First-principles data

## underdense amorphous InGaZnO4 of density 4.75 g/cm³, In atom (neighbours O at 2.03, 2.07, 2.12, 2.19 and 2.27 Å; nearest metal Zn at 2.98 Å; 4.43 Å from the defect) at interstitial H (charge 0; as H on metal; nearest metals Zn at 1.6 Å, Ga at 3.5 Å, Ga at 4.1 Å, Ga at 4.2 Å and In at 4.4 Å)
r2SCAN meta-GGA results
remark: a learned potential made the glass; this method's Ga and In couplings were 30 to 70% too small in two measured radicals; the isotropic part lacks core polarization; this form is never the stable one in HSE06
a_iso(¹¹⁵In): -76.0 MHz
¹¹⁵In hyperfine coupling tensor principal component (smallest in magnitude): -72.0 MHz
A_mid(¹¹⁵In) (hyperfine principal value of intermediate magnitude): -77.6 MHz
principal ¹¹⁵In hyperfine coupling constant of greatest magnitude: -78.3 MHz